DFT results

Q: What does rev-vdW-DF2 give for the band of the antisymmetric deformation of SiH3 bonded to Ge (2 modes per cell) at the reacting site after the step SiH3Cl(g) → SiH3* + Cl* (at neighbouring atoms of two dimers in one row (bare Ge and bare Ge)) on Si(001)-(2×1):H surface (termination intact outside the sites involved) (simulation cell of 2.4 nm²) (remark: not checked against measurements; the product may have lower forms)?
A: The IR intensity per cell from the dynamic dipole normal to the surface is 3.1 km/mol.

Task: estimate the r²SCAN+rVV10 result for the band of the Si-O stretch of OH bonded to Si (mixed with the motion of the slab's own bonds; the higher in wavenumber of 2 such; one mode per cell) at the reacting site after the step O-H* + Hf(MeCp)2Me(OMe) → O-Hf(MeCp)2(OMe)* + CH4 on α-cristobalite SiO2(101) slab bearing 4.9 single silanols (≡Si-OH) per square nanometer of surface (simulation cell of 1.6 nm²) (remark: not checked against measurements; the product may have lower forms).
Answer: IR intensity per cell from the dynamic dipole normal to the surface 11 km/mol